Calculated properties

isolated Co adatom on 2 ML of pseudomorphic Ru on Ir(111) by r2SCAN+rVV10 (remark: the added element's arrangement is assumed) -> distance to the nearest Ru atom (at the easiest hop's saddle) 2.36 Å, height above the clean surface's outermost atom (at the easiest hop's saddle) 1.84 Å, Bader charge (at the easiest hop's saddle) 0.21 e, magnitude of its Hirshfeld spin moment (at the easiest hop's saddle) 2.27 μB
single Ni atom adsorbed on Ru(0001) at a biaxial strain of −3% by r2SCAN+rVV10 -> distance to the nearest Ru atom (at its lowest site) 2.39 Å, height above the clean surface's outermost atom (at its lowest site) 1.83 Å, Bader charge (at its lowest site) 0.07 e, magnitude of its Hirshfeld spin moment (at its lowest site) 0.47 μB, energy in the hcp hollow less that in the fcc hollow -0.136 eV